Simulation summary

ZrSi2 [Cmcm] by RPBE + defect scattering theory (remark: not checked against measurements; may not be converged with the cell's size) => Δρ_0 per at.% excess Zr, Si(4c)-vacancy-compensated, dilute limit, site with NN Si at 2.39 Å 95.7 uOhm cm
clean (100)-oriented TiN surface, reaction MoOCl4 → MoOCl3* + Cl* at a full inhibitor layer of butanethiol (bound by BuSH → C4H9S* + ½ H2; 5.6 per nm²), 1.78 nm² surface unit cell, gas-phase pressure of 10 Pa by transition-state theory on rev-vdW-DF2//r2SCAN+rVV10 (remark: not checked against measurements; from a constrained structure, not a true saddle; its electronic state is in doubt; other bonds change too; the adsorbed precursor is ionized, so this holds only at about one per cell; the inhibitors move aside, over an unknown barrier; the product can fall back, so it assumes a further step that takes 1 s; the reference layer relaxed to a lower form; with estimated vibrations) => log10 of the net turnover frequency in s⁻¹ at 250 °C, neglecting competing reactions -20.5, log10 of the net turnover frequency in s⁻¹ at 400 °C, neglecting competing reactions -19.1, log10 of the net turnover frequency in s⁻¹ at 550 °C, neglecting competing reactions -18.2
amorphous InGaZnO4, In atom (neighbours O at 2.09, 2.11, 2.17, 2.19 and 2.24 Å; nearest metal Ga at 2.93 Å; 2.75 Å from the defect) at interstitial H (charge 0; as H on metal; nearest metals Zn at 1.7 Å, Ga at 2.4 Å, In at 2.7 Å, Zn at 2.8 Å and Ga at 2.9 Å) by LAK on r2SCAN geometries (remark: a learned potential made the glass; the structure isn't a minimum in HSE06; this form is never the stable one in HSE06) => s-orbital spin population in the atom's PAW sphere -0.002 electrons, p-orbital spin population in the atom's PAW sphere -0.003 electrons, on-site d spin population (PAW sphere) -0.001 electrons
InSb (indium antimonide) [F-43m], (110) cleavage, interlayer spacing 2.32 Å at the cut, mixed In/Sb termination on both faces by r²SCAN (remark: on a k-mesh that may miss the band edges) => calculated band-gap energy at an unrelaxed cleavage opening of 0.15 Å 0.00 eV, calculated band-gap energy at an unrelaxed cleavage opening of 0.3 Å 0.00 eV, calculated band-gap energy at an unrelaxed cleavage opening of 0.45 Å 0.00 eV, calculated band-gap energy at an unrelaxed cleavage opening of 0.6 Å 0.06 eV, calculated band-gap energy at an unrelaxed cleavage opening of 0.69 Å 0.07 eV, calculated band-gap energy at an unrelaxed cleavage opening of 0.8 Å 0.07 eV
C* on O-precovered, Al/Ni-terminated NiAl(110) (10.7 O/nm²), cell cross-section 0.94 nm^2 by rev-vdW-DF2 (remark: the surface itself rearranges) => q_Bader(ads) -1.95 e, change in surface work function after adsorption -0.24 eV, highest unscaled harmonic adsorbate frequency ω_max 778 cm⁻¹
commensurately strained In0.5Ga0.5As epilayer on InP(001), interface no. 2 by TASK (remark: the alloy is an ordered stand-in; the same calculation in HSE06 missed its lab check) => valence band offset (VBM of In0.5Ga0.5As less that of InP) 0.47 eV
(2×2) oxygen-covered Ru(0001) surface at 1/4 monolayer coverage in hcp sites, reaction H2S → SH* + H* (dissociative adsorption), periodic surface cell, 1.01 nm² by RPBE//r2SCAN+rVV10 (remark: r2SCAN+rVV10 missed its lab check on barriers) => activation barrier relative to the adsorbed state 0.44 eV, ΔE_TS with reactants at infinite separation as reference -0.14 eV, reverse reaction barrier 0.11 eV
bimolecular gas-phase exchange Zn(C2H5)2 + Si2H6 → ZnH(C2H5) + CH3CH2SiH2SiH3 by ωB97M-V//ωB97X-D3(BJ) (remark: not checked against measurements) => Δ_rH(298 K) -24.4 kJ mol⁻¹, Gibbs free energy of reaction at 100 °C and 1 bar -28.2 kJ mol⁻¹, Gibbs free energy of reaction at 200 °C and 1 bar -29.5 kJ mol⁻¹, Gibbs free energy of reaction at 300 °C and 1 bar -31.0 kJ mol⁻¹, Gibbs free energy of reaction at 400 °C and 1 bar -32.5 kJ mol⁻¹